First-principles data

WO3 (space group Pm-3m) by PBE0@PBE → calculated band gap 2.80 eV; vs experiment: WO3 (phase not stated): band gap 2.6 eV (direct)